Q: What does HSE06 give for GeHfO₃ in Pm3̄m, No. 221 (under 6 GPa pressure)?
A: The lattice parameter a is 4.034 Å, the density is 7.568 g/cm^3, the average nearest-neighbour interatomic distance is 2.184 Å, the minimum first-shell coordination distance d_min of Ge is 2.852 Å, the d_max from Ge to its first coordination shell is 2.852 Å and the ΔV/V is -3.054 %.

Task: estimate the r2SCAN+D3(BJ) result for TlGaSSe in P63mc (+1.2% uniaxial strain along [11-20]).
Answer: calculated bandgap 0.4 eV